Calculated properties

crystal	space group	theory	result
ordered SrS0.25Se0.75	P4/mmm	r²SCAN	atomic volume 30.1 Å3/atom
GaZn2Y3	P4/mmm	LDA	formation energy per atom -0.48 eV atom⁻¹